Relaxed structures from a DFT study of a Si vacancy near the interface of SiO2 on Si0.5Ge0.5(001) strained to Si

They can include metastable forms and reference structures, such as a clean host or a free molecule. Learned potentials proposed many of the starting structures, and made any amorphous part.

A periodic cell (Ge88H12O138Si177, charge -1, net moment 1 μB), relaxed in HSE06:
415
Lattice="10.8886 10.8886 0 -10.8886 10.8886 0 0.5626 0.159 30.5215" pbc="T T T"
O 2.887 8.148 0.168
O -7.965 8.163 0.171
O -2.508 2.67 0.286
O -2.466 13.557 0.259
Si 1.726 7.063 0.613
Si -6.885 9.318 0.642
Si -6.494 14.997 0.608
Si 1.776 17.966 0.64
Si -1.703 9.079 0.748
Si 3.96 9.299 0.666
Si -9.531 12.096 0.685
Si 1.366 12.058 0.707
Si -3.559 12.417 0.738
Si 4.446 15.023 0.65
Si -1.698 19.977 0.735
Si -3.356 7.328 0.783
Si 7.311 12.417 0.805
Si -3.352 18.227 0.773
Si -1.438 3.776 0.88
Si -1.38 14.635 0.883
Si 2.827 5.371 1.877
Si 2.86 16.274 1.901
Si -2.572 5.482 2.037
Ge -5.233 8.207 1.964
Ge 0.156 8.201 1.985
Ge 5.65 8.2 1.958
Si 2.836 10.846 2.047
Si -8.041 10.87 2.004
Ge -5.16 13.646 2.015
Si -2.543 16.367 1.998
Ge 0.167 19.1 1.972
Si -2.576 10.806 2.102
Si 8.321 10.796 2.123
Ge 5.725 13.651 2.076
Ge 0.131 2.596 2.161
Ge 0.144 13.447 2.193
Ge 4.216 6.75 3.317
Ge -6.659 6.764 3.334
Si 1.543 4.061 3.384
Si -9.378 9.549 3.422
Si 1.494 9.53 3.448
Ge -6.656 12.273 3.367
Ge 4.222 12.263 3.393
Si 1.557 14.942 3.383
Si -3.87 15.03 3.44
Ge -1.162 17.674 3.438
Si -3.878 4.146 3.487
Ge -1.171 6.784 3.453
Si 6.9 9.542 3.482
Si -3.983 9.553 3.476
Ge -1.263 12.129 3.578
Ge 9.638 12.147 3.568
Si -8.011 8.169 4.749
Ge 0.18 5.373 4.848
Si -2.581 8.195 4.804
Si 2.875 8.156 4.759
Si -8 13.647 4.794
Si -2.577 13.646 4.843
Si 2.885 13.646 4.81
Ge -5.319 16.304 4.825
Ge 0.187 16.26 4.837
Ge 5.559 16.314 4.848
Si -2.578 19.072 4.802
Si -2.572 2.754 4.858
Ge 0.146 10.786 4.943
Ge -5.341 10.889 4.864
Ge 5.548 10.882 4.877
Ge 0.161 21.686 4.927
Si -1.236 4.068 6.249
Ge -3.926 6.828 6.22
Ge 1.558 6.798 6.223
Si -6.732 9.509 6.205
Si 4.15 9.509 6.216
Ge -9.344 12.266 6.227
Ge -3.929 12.282 6.248
Ge 1.536 12.263 6.231
Si -6.701 14.976 6.232
Si -1.233 14.952 6.24
Si 4.182 14.978 6.243
Ge -3.919 17.703 6.222
Ge 1.565 17.69 6.211
Si -1.288 9.485 6.285
Ge 6.958 12.278 6.257
Si -1.28 20.378 6.269
Si -2.605 5.415 7.604
Ge -5.332 8.208 7.632
Ge 0.126 8.158 7.642
Ge 5.559 8.206 7.629
Si -8.051 10.839 7.614
Si 2.831 10.852 7.628
Si 8.286 10.867 7.649
Ge -5.323 13.656 7.65
Si -2.591 16.288 7.614
Ge 0.133 19.047 7.629
Ge 0.135 2.739 7.655
Si 2.861 5.416 7.651
Si -2.609 10.869 7.653
Ge 0.136 13.627 7.661
Ge 5.565 13.663 7.654
Si 2.862 16.312 7.654
Si 1.514 4.081 9.041
Ge -1.293 6.783 9.024
Si 1.49 9.528 9.031
Si -3.966 9.553 9.043
Si 6.926 9.554 9.04
Ge -6.731 12.238 9
Ge 4.154 12.261 9.015
Si -3.925 14.984 9.043
Si 1.526 14.97 9.044
Si 6.956 15.008 9.037
Ge -1.264 17.661 9.028
Si 1.494 20.414 9.022
Ge 4.177 6.821 9.064
Ge -1.273 12.244 9.076
Ge 9.605 12.258 9.072
Ge 4.18 17.71 9.073
Si 2.837 2.716 10.416
Ge 0.088 5.395 10.418
Si -2.634 8.19 10.405
Si 8.267 8.178 10.385
Ge -5.372 10.879 10.441
Ge 5.53 10.908 10.437
Ge 0.128 16.279 10.442
Ge 0.123 21.736 10.448
Si 2.819 8.227 10.453
Ge 0.123 10.839 10.477
Si -2.624 13.644 10.469
Si 2.858 13.649 10.453
Si 8.258 13.682 10.457
Ge -5.31 16.309 10.457
Ge 5.585 16.322 10.478
Si 2.812 19.107 10.456
Si 4.17 4.043 11.8
Ge 1.459 6.803 11.8
Si -1.318 9.49 11.824
Si 9.568 9.509 11.782
Si 4.138 9.598 11.847
Ge 1.506 1.365 11.857
Si -1.288 4.112 11.864
Ge 6.957 6.839 11.856
Ge -3.941 6.858 11.887
Si -6.783 9.593 11.861
Ge 1.549 12.241 11.855
Ge -4.014 12.276 11.86
Ge 6.856 12.348 11.852
Si -1.26 14.966 11.854
Si 4.19 14.98 11.872
Ge 1.499 17.681 11.853
Si 2.795 5.361 13.126
Si 8.215 10.886 13.095
Ge 0.085 2.737 13.231
Ge 0.051 8.148 13.239
Ge -5.398 8.269 13.236
Ge 5.534 8.271 13.206
Si -2.706 10.807 13.177
Ge 0.136 13.611 13.229
Si -2.596 16.309 13.24
Ge 0.013 19.027 13.197
Si -2.602 5.465 13.281
Si -8.1 10.885 13.338
Si 2.866 10.917 13.35
Ge -5.412 13.643 13.325
Si 2.881 16.331 13.262
Ge 5.525 13.729 13.404
Ge 4.116 6.78 14.448
Ge -1.31 12.14 14.495
Ge 9.456 12.264 14.513
Si 1.488 4.093 14.593
Si 1.465 9.477 14.583
Si 6.903 9.665 14.578
Si -3.928 14.99 14.628
Si 1.548 14.959 14.604
Si 1.355 20.361 14.587
Si -4.042 9.575 14.681
Si 7.021 15.061 14.745
Ge -1.334 17.692 14.718
Ge 4.151 17.795 14.701
Ge -1.286 6.802 14.767
Ge -6.804 12.29 14.831
Ge 4.143 12.32 14.892
Si 10.785 10.798 15.807
Ge 5.663 5.623 15.893
Si 2.774 8.078 15.912
Si 0.025 10.75 15.879
Si -2.577 13.561 15.911
Si 8.169 8.313 15.974
Si 8.044 13.416 16.043
Ge 0.177 16.275 15.991
Ge 0.131 5.328 16.097
Ge -5.127 5.736 16.116
Si -2.677 8.275 16.073
Si 2.653 19.099 16.082
Si 2.883 3.014 16.172
Ge -5.34 10.92 16.212
Ge 5.598 10.878 16.205
Si 2.951 13.942 16.231
O 0.982 0.876 16.566
O 1.015 11.824 16.616
Si -1.038 3.538 17.151
Ge 6.353 7.478 17.227
Si 4.476 9.007 17.174
Si -0.916 14.569 17.195
Si 4.127 4.6 17.279
Si 9.335 9.789 17.334
Si 1.742 6.559 17.351
Si -6.966 9.626 17.427
Si -1.516 9.805 17.358
Si -3.624 12.13 17.424
Si 4.156 15.555 17.381
Si 1.65 17.425 17.443
O 2.135 2.716 17.647
Si 0.659 2.025 17.668
Si 0.71 12.979 17.712
O 2.198 13.634 17.71
Ge -3.975 7.201 17.766
O 3.005 5.648 17.876
O -2.52 11.003 17.899
O 2.958 16.559 17.939
H -7.836 10.598 18.145
O 8.337 10.876 18.052
Si 6.832 11.501 18.153
H -1.329 4.012 18.523
H -1.405 15.06 18.503
H 3.977 9.258 18.551
O -5.982 14.84 18.553
O -0.807 19.901 18.563
O 1.059 7.26 18.659
O -0.951 9.011 18.679
O -4.046 13.054 18.714
O 4.948 14.909 18.652
O 0.708 17.771 18.742
O 6.813 13.003 18.773
Si -5.545 8.572 18.915
O 0.293 1.248 19.041
O 0.246 12.231 19.064
O 6.088 10.616 19.345
Si -4.655 14.417 19.349
Si -0.274 7.736 19.423
Si 6.26 14.365 19.415
O -3.566 15.63 19.388
Si -0.516 18.578 19.429
O -3.41 4.547 19.465
O -1.307 6.477 19.494
O -1.911 17.723 19.527
Si -2.888 6.079 19.664
O -4.917 9.867 19.736
O -6.06 7.549 20.106
Si -3.21 16.996 20.191
O 6.278 6.971 20.288
Si 0.099 1.298 20.63
Si 0.005 12.253 20.648
O 0.172 8.256 20.897
Si 5.765 10.608 20.921
O -5.099 14.14 20.869
O 5.762 14.07 20.912
O 0.042 19.049 20.879
O -1.574 12.195 21.04
O 0.824 2.647 21.117
O 9.418 12.215 21.066
Si -5.209 10.452 21.218
O -10.189 10.794 21.237
O 0.686 10.901 21.237
O -6.173 11.74 21.235
O 0.646 13.615 21.196
O -3.128 6.368 21.26
O 4.636 11.694 21.338
O 5.277 9.137 21.389
Si 5.318 7.53 21.496
O 3.777 6.986 21.566
O 3.22 13.854 21.644
O 1.889 5.063 21.733
Si -6.247 7.725 21.707
O 7.08 11.07 21.733
O -2.782 16.699 21.723
Si 4.694 13.25 21.793
Si -6.074 13.253 21.795
O -7.566 13.799 21.825
Si -0.012 20.349 21.837
Si 0.039 9.552 21.855
O -3.831 10.954 21.857
O 1.629 15.935 21.972
Si 1.831 3.458 22.071
O -5.923 9.272 22.074
O -1.535 9.817 22.133
O 9.305 9.782 22.057
Si -2.293 11.243 22.142
Si 8.62 11.245 22.092
Si 1.751 14.31 22.132
O 3.118 18.208 22.055
Si 2.784 6.143 22.546
O -5.273 6.784 22.582
Si -3.793 6.15 22.719
O 6.023 6.989 22.853
Si 2.398 17.025 22.881
Si -3.542 16.978 23.117
O -3.87 4.589 23.178
O 0.747 9.309 23.276
O -5.392 13.333 23.259
O 5.251 13.428 23.305
O 0.667 20.042 23.257
O 1.835 7.017 23.519
O 1.274 3.175 23.556
O 3.709 5.278 23.566
O 8.748 11.845 23.574
O -2.165 11.963 23.578
O 1.413 13.813 23.628
O -3.877 15.538 23.748
O 3.536 16.178 23.657
O -2.99 6.959 23.872
O 1.44 17.676 24.002
Si 6.251 14.4 24.126
O -2.631 17.887 24.073
H 1.662 3.614 24.317
Si 0.893 8.074 24.296
H 1.896 14.181 24.372
Si -4.682 14.28 24.353
Si 0.859 19.086 24.531
O -0.551 7.455 24.664
Si 8.136 12.1 25.03
O 7.249 13.451 24.973
Si 3.91 5.085 25.145
Si -2.722 12.073 25.079
Si -2.051 7.159 25.173
O -3.697 13.352 25.224
O 5.387 15.244 25.203
Si 3.977 16.009 25.188
O -5.808 14.893 25.33
O -0.505 18.773 25.308
O -3.532 10.713 25.437
O 7.272 10.795 25.495
Si -1.973 18.176 25.506
O 1.823 19.827 25.579
O 1.551 8.584 25.668
O 2.556 4.419 25.765
O 4.236 6.503 25.822
O 2.792 15.1 25.827
O 4.103 17.44 25.904
O -2.032 5.769 26.02
O 9.386 12.341 26.024
O -2.614 8.364 26.132
O -1.457 12.317 26.052
O -5.194 8.676 26.195
O 5.581 8.777 26.228
O -1.956 16.725 26.226
O 8.119 8.404 26.365
Si -3.789 9.461 26.428
H 2.937 10.568 26.395
Si 6.988 9.551 26.5
O 0.841 2.657 26.673
H -7.805 10.822 26.655
O 0.856 13.548 26.689
Si -6.201 7.639 26.943
Si 4.682 7.607 26.914
Si 2.255 9.369 26.895
Si -8.508 9.572 26.956
Si 2.083 3.599 27.085
Si 2.122 14.437 27.135
Si -0.65 2.21 27.153
Si -0.621 13.085 27.19
O -1.429 3.587 27.529
Si -1.81 5.166 27.503
O 3.36 8.33 27.514
O -7.439 8.486 27.554
O -1.396 14.456 27.605
O -7.592 13.594 27.654
Si -1.772 16.036 27.667
O 3.226 13.5 27.832
O -3.866 10.118 27.922
O -5.368 15.004 27.949
O 5.542 6.801 28.035
O 1.152 9.835 27.995
O 6.95 10.17 27.995
O 5.41 15.027 27.951
O 1.172 20.791 27.997
O -5.389 6.811 28.08
O 1.719 15.627 28.133
O 1.694 4.689 28.197
O -0.595 6.019 28.181
O -3.178 5.356 28.335
O -5.446 12.298 28.251
O 5.45 12.344 28.303
O -0.451 1.133 28.353
O -0.409 11.999 28.377
O -0.588 16.889 28.382
Si -6.2 13.713 28.465
Si 4.653 13.72 28.546
O -3.144 16.221 28.482
Si 6.133 16.317 28.633
Si -4.738 16.32 28.656
Si 0.245 10.669 29.049
Si -4.634 11.088 28.978
Si 0.225 21.597 29.039
Si 0.646 5.516 29.097
Si 6.196 11.119 29.056
Si 0.729 16.372 29.158
O -0.883 9.69 29.689
O 10.004 9.705 29.674
O 1.474 6.711 29.796
O -5.679 10.192 29.834
O 1.563 17.573 29.824
H -3.093 7.25 29.877
O 5.119 10.226 29.868
O -3.548 11.806 29.929
H -3.113 18.179 29.868
O 7.284 11.792 30.027
O -6.458 14.039 30.035
O 4.445 14.054 30.115
H 2.493 2.276 30.215
O 0.019 4.514 30.177
O 0.195 15.306 30.232
O 5.872 16.234 30.235
O -5.101 16.268 30.237
O 1.106 11.115 30.337
O -9.827 11.165 30.338
H 2.513 13.14 30.261

A periodic cell (Ge88H12O138Si177, charge -2), relaxed in HSE06:
415
Lattice="10.8886 10.8886 0 -10.8886 10.8886 0 0.5626 0.159 30.5215" pbc="T T T"
O 2.886 8.148 0.164
O -7.967 8.164 0.169
O -2.511 2.67 0.285
O -2.465 13.557 0.259
Si 1.725 7.064 0.611
Si -6.888 9.319 0.644
Si -6.492 14.998 0.615
Si 1.775 17.966 0.641
Si -1.704 9.079 0.75
Si 3.96 9.299 0.664
Si -9.533 12.096 0.685
Si 1.365 12.062 0.712
Si -3.558 12.417 0.741
Si 4.445 15.025 0.652
Si -1.699 19.976 0.738
Si -3.357 7.329 0.784
Si 7.308 12.416 0.804
Si -3.352 18.226 0.774
Si -1.443 3.777 0.884
Si -1.379 14.634 0.885
Si 2.825 5.372 1.878
Si 2.859 16.275 1.901
Si -2.575 5.482 2.041
Ge -5.234 8.208 1.964
Ge 0.156 8.201 1.985
Ge 5.649 8.2 1.958
Si 2.837 10.846 2.045
Si -8.043 10.871 2.005
Ge -5.158 13.647 2.02
Si -2.541 16.367 1.998
Ge 0.167 19.1 1.974
Si -2.575 10.806 2.103
Si 8.32 10.797 2.123
Ge 5.725 13.651 2.076
Ge 0.129 2.596 2.161
Ge 0.145 13.449 2.197
Ge -6.66 6.764 3.333
Ge 4.216 6.75 3.318
Si 1.542 4.061 3.384
Si -9.378 9.55 3.424
Si 1.495 9.53 3.448
Ge -6.656 12.273 3.369
Ge 4.222 12.263 3.394
Si 1.558 14.945 3.385
Si -3.867 15.03 3.442
Ge -1.161 17.673 3.439
Si -3.88 4.146 3.49
Ge -1.17 6.784 3.454
Si 6.899 9.542 3.482
Si -3.983 9.554 3.475
Ge -1.262 12.129 3.58
Ge 9.637 12.147 3.568
Si -8.01 8.169 4.749
Ge 0.181 5.374 4.848
Si -2.58 8.197 4.803
Si 2.876 8.157 4.76
Si -8 13.648 4.795
Si -2.575 13.646 4.845
Si 2.885 13.647 4.81
Ge -5.317 16.305 4.826
Ge 0.189 16.261 4.84
Ge 5.558 16.316 4.848
Si -2.577 19.073 4.803
Si -2.572 2.755 4.859
Ge 0.149 10.786 4.943
Ge -5.339 10.889 4.866
Ge 5.549 10.882 4.878
Ge 0.161 21.687 4.928
Si -1.236 4.068 6.249
Ge -3.925 6.83 6.217
Ge 1.56 6.798 6.224
Si -6.729 9.507 6.206
Si 4.152 9.509 6.217
Ge -9.343 12.267 6.228
Ge -3.927 12.282 6.249
Ge 1.538 12.263 6.231
Si -6.699 14.976 6.232
Si -1.229 14.952 6.242
Si 4.183 14.978 6.243
Ge -3.917 17.704 6.224
Ge 1.567 17.691 6.213
Si -1.287 9.485 6.284
Ge 6.959 12.278 6.259
Si -1.279 20.378 6.27
Si -2.605 5.418 7.601
Ge -5.328 8.208 7.634
Ge 0.126 8.159 7.642
Ge 5.561 8.207 7.631
Si -8.048 10.838 7.612
Si 2.833 10.854 7.627
Si -2.588 16.288 7.615
Ge 0.133 19.046 7.631
Ge 0.135 2.74 7.656
Si 2.864 5.417 7.651
Si -2.605 10.87 7.653
Si 8.288 10.866 7.651
Ge 0.14 13.626 7.664
Ge -5.322 13.656 7.65
Ge 5.565 13.664 7.655
Si 2.864 16.311 7.656
Si 1.516 4.082 9.041
Ge -1.293 6.782 9.023
Si 1.492 9.529 9.029
Si -3.961 9.554 9.044
Si 6.929 9.554 9.043
Ge -6.729 12.235 8.999
Ge 4.156 12.26 9.016
Si -3.922 14.984 9.043
Si 1.529 14.969 9.048
Si 6.958 15.011 9.034
Ge -1.262 17.661 9.031
Si 1.497 20.415 9.021
Ge 4.181 6.819 9.065
Ge -1.269 12.243 9.079
Ge 9.607 12.258 9.073
Ge 4.184 17.708 9.074
Si 2.84 2.714 10.413
Ge 0.09 5.398 10.417
Si -2.627 8.192 10.408
Si 2.821 8.229 10.449
Si 8.269 8.177 10.389
Ge -5.368 10.88 10.441
Ge 5.533 10.91 10.438
Ge 0.13 16.276 10.445
Ge 0.126 21.735 10.448
Ge 0.129 10.84 10.479
Si -2.62 13.644 10.469
Si 2.862 13.647 10.457
Si 8.258 13.687 10.453
Ge -5.303 16.31 10.459
Ge 5.587 16.319 10.482
Si 2.816 19.106 10.453
Si 4.175 4.039 11.793
Ge 1.463 6.804 11.797
Si -1.306 9.488 11.83
Si 9.571 9.511 11.782
Si 4.142 9.596 11.844
Ge 6.861 12.353 11.849
Ge 1.509 1.365 11.856
Si -1.284 4.111 11.861
Ge 6.961 6.839 11.863
Ge -3.936 6.859 11.886
Si -6.782 9.593 11.859
Ge 1.554 12.239 11.862
Ge -4.012 12.279 11.861
Si -1.262 14.968 11.858
Si 4.196 14.973 11.879
Ge 1.501 17.683 11.851
Si 2.805 5.365 13.112
Si 8.214 10.888 13.09
Ge 0.086 2.736 13.232
Ge 0.072 8.154 13.249
Ge -5.396 8.269 13.234
Ge 5.532 8.272 13.205
Si -2.701 10.807 13.174
Ge 0.136 13.611 13.23
Ge 0.013 19.021 13.196
Si -2.596 5.466 13.276
Si -8.098 10.883 13.338
Ge -5.404 13.65 13.326
Si -2.594 16.306 13.251
Si 2.882 16.328 13.26
Si 2.876 10.914 13.353
Ge 5.528 13.718 13.416
Ge 4.136 6.756 14.441
Ge -1.308 12.137 14.498
Ge 9.459 12.259 14.513
Si 1.499 4.095 14.577
Si 1.503 9.465 14.603
Si 6.913 9.663 14.567
Si -3.948 15.01 14.646
Si 1.548 14.96 14.605
Si 1.351 20.362 14.582
Si -4.038 9.575 14.678
Si 7.034 15.058 14.74
Ge -1.351 17.718 14.723
Ge 4.152 17.794 14.698
Ge -1.273 6.799 14.761
Ge -6.801 12.294 14.822
Ge 4.159 12.293 14.912
Si 10.773 10.783 15.812
Ge 5.715 5.705 15.916
Si 2.843 8.077 15.923
Si 0.038 10.744 15.873
Si -2.582 13.567 15.906
Si 8.093 8.28 15.976
Si 8.053 13.418 16.046
Ge 0.169 16.285 15.98
Ge 0.155 5.334 16.088
Ge -5.122 5.731 16.106
Si -2.67 8.27 16.065
Si 2.65 19.097 16.076
Si 2.901 3.03 16.16
Ge 5.585 10.809 16.22
Ge -5.334 10.925 16.206
Si 2.953 13.931 16.225
O 0.977 0.851 16.579
O 1.009 11.834 16.614
Si -1.021 3.544 17.134
Si 4.167 4.621 17.247
Si 4.616 8.867 17.2
Si -0.921 14.578 17.189
Si 1.774 6.564 17.336
Si 9.304 9.748 17.302
Si -1.507 9.8 17.349
Si -6.962 9.625 17.416
Si -3.616 12.131 17.426
Si 4.159 15.547 17.37
Si 1.65 17.419 17.439
Ge 6.53 7.334 17.518
O 2.147 2.709 17.625
Si 0.669 2.024 17.657
Si 0.705 12.989 17.708
O 2.195 13.639 17.707
Ge -3.971 7.197 17.759
O 3.015 5.631 17.869
O -2.513 10.997 17.892
O 2.965 16.555 17.928
O 8.336 10.855 18.047
H -7.827 10.594 18.143
Si 6.827 11.469 18.155
H -1.305 4.017 18.508
H 4.012 9.222 18.517
O -5.965 14.826 18.521
H -1.415 15.072 18.494
O -0.814 19.874 18.532
O 1.067 7.251 18.646
O 4.956 14.904 18.641
O -0.946 9.002 18.672
O -4.04 13.038 18.727
O 0.722 17.764 18.746
O 6.809 12.981 18.769
Si -5.543 8.569 18.905
O 0.303 1.276 19.048
O 0.246 12.237 19.063
Si -4.659 14.408 19.349
Si -0.264 7.724 19.407
O 6.102 10.601 19.374
Si 6.266 14.35 19.401
O -3.561 15.599 19.434
Si -0.511 18.572 19.425
O -3.403 4.533 19.457
O -1.302 6.468 19.485
O -1.882 17.706 19.58
Si -2.882 6.066 19.651
O -4.922 9.862 19.739
O -6.064 7.544 20.093
Si -3.255 17.026 20.158
O 6.206 6.941 20.379
Si 0.084 1.316 20.63
Si 0.003 12.244 20.645
O 0.176 8.242 20.887
Si 5.759 10.607 20.942
O -5.145 14.122 20.856
O 5.764 14.069 20.903
O 0.07 19.076 20.86
O -1.576 12.179 21.04
O 0.788 2.669 21.141
O 9.398 12.221 21.056
Si -5.212 10.439 21.223
O 0.684 10.889 21.229
O 0.64 13.602 21.21
O -3.122 6.356 21.251
O -10.199 10.82 21.251
O -6.184 11.719 21.261
O 4.624 11.699 21.335
O 5.268 9.152 21.449
O 3.738 7.026 21.641
Si 5.289 7.543 21.573
O 3.219 13.868 21.632
Si -6.249 7.71 21.694
O -2.823 16.732 21.712
O 1.883 5.061 21.752
Si 0.043 9.536 21.844
O 7.063 11.086 21.767
Si -6.096 13.24 21.801
Si 4.69 13.254 21.78
Si -0.017 20.362 21.826
O -3.831 10.937 21.863
O -7.596 13.769 21.853
O 9.295 9.784 22.036
O 1.612 15.93 21.983
O 3.115 18.196 22.044
Si 1.811 3.458 22.092
O -5.918 9.252 22.077
O -1.531 9.8 22.132
Si -2.291 11.226 22.14
Si 8.612 11.247 22.087
Si 1.748 14.305 22.133
Si 2.761 6.138 22.584
O -5.277 6.76 22.565
Si -3.794 6.139 22.705
O 5.997 7.01 22.936
Si 2.39 17.024 22.879
Si -3.554 16.992 23.113
O -3.864 4.58 23.172
O 0.755 9.289 23.264
O -5.4 13.338 23.26
O 5.241 13.434 23.297
O 0.646 20.051 23.256
O 1.252 3.186 23.58
O 3.697 5.26 23.583
O 1.803 6.979 23.577
O 8.768 11.837 23.575
O -2.159 11.942 23.579
O 1.429 13.8 23.631
O -3.876 15.544 23.749
O 3.528 16.177 23.658
O -3.004 6.953 23.868
O 1.441 17.688 24
Si 6.249 14.395 24.116
O -2.614 17.883 24.069
H 1.657 3.616 24.337
Si 0.876 8.075 24.309
Si -4.68 14.285 24.346
H 1.913 14.176 24.37
Si 0.853 19.095 24.526
O -0.577 7.478 24.678
Si 8.138 12.094 25.022
O 7.245 13.441 24.961
Si -2.723 12.07 25.075
Si 3.914 5.075 25.158
Si -2.074 7.159 25.172
O -3.691 13.352 25.211
O 5.389 15.243 25.196
Si 3.977 16.007 25.184
O -5.798 14.889 25.34
O -0.5 18.773 25.321
O -3.54 10.715 25.442
O 7.272 10.79 25.489
Si -1.97 18.174 25.502
O 1.82 19.843 25.569
O 1.529 8.604 25.678
O 2.563 4.408 25.784
O 4.233 6.497 25.833
O 2.795 15.097 25.83
O 4.104 17.437 25.902
O -2.044 5.768 26.018
O 9.379 12.34 26.027
O -2.644 8.356 26.136
O -1.461 12.314 26.053
O -5.217 8.689 26.201
O 5.577 8.777 26.231
O -1.955 16.726 26.229
O 8.116 8.401 26.362
Si -3.805 9.464 26.43
H 2.937 10.573 26.401
Si 6.987 9.549 26.496
O 0.836 2.653 26.683
H -7.799 10.818 26.669
O 0.853 13.547 26.69
Si -6.212 7.638 26.944
Si 4.678 7.607 26.917
Si 2.251 9.376 26.899
Si -8.515 9.571 26.955
Si 2.08 3.591 27.099
Si 2.119 14.438 27.135
Si -0.658 2.208 27.156
Si -0.625 13.084 27.189
O -1.436 3.587 27.529
Si -1.815 5.167 27.5
O 3.354 8.331 27.512
O -7.459 8.472 27.555
O -1.4 14.456 27.605
O -7.6 13.581 27.673
Si -1.777 16.036 27.668
O 3.222 13.501 27.836
O -3.872 10.118 27.927
O 5.538 6.806 28.043
O 1.157 9.844 28.007
O 6.95 10.173 27.99
O -5.384 15.009 27.955
O 5.407 15.028 27.95
O 1.163 20.793 27.992
O -5.394 6.813 28.079
O 1.713 15.63 28.128
O 1.69 4.682 28.209
O -0.596 6.018 28.174
O -3.181 5.358 28.336
O -5.442 12.302 28.254
O 5.447 12.345 28.302
O -0.462 1.133 28.358
O -0.413 12.002 28.379
O -0.596 16.887 28.391
Si -6.204 13.712 28.474
Si 4.651 13.721 28.547
O -3.152 16.216 28.48
Si 6.129 16.319 28.632
Si -4.745 16.323 28.659
Si -4.636 11.09 28.982
Si 0.219 21.597 29.04
Si 0.641 5.517 29.098
Si 0.242 10.674 29.056
Si 6.196 11.119 29.053
Si 0.726 16.372 29.16
O -0.886 9.691 29.689
O 10.001 9.704 29.676
O 1.47 6.713 29.794
O -5.684 10.195 29.835
O 1.561 17.573 29.824
H -3.092 7.25 29.877
O 5.119 10.225 29.864
O -3.549 11.805 29.933
H -3.111 18.178 29.868
O 7.283 11.793 30.024
O -6.455 14.035 30.046
O 4.445 14.054 30.116
H 2.49 2.276 30.214
O 0.007 4.522 30.179
O 0.199 15.301 30.233
O 5.868 16.236 30.234
O -5.103 16.269 30.241
O 1.095 11.122 30.346
O -9.828 11.165 30.335
H 2.511 13.14 30.261
